DFT results

r2SCAN+rVV10 run on Re(0001) on a Sr3SiO(100) substrate (remark: this method failed a lab check: work of separation) finished: work of separation = 1.69 J/m²
r2SCAN+rVV10 run on MgGeO3(110) on an YI3(0001) substrate finished: work of separation = 0.219 J/m², shortest distance across = 3.08 Å, interface dipole = 0.337 eV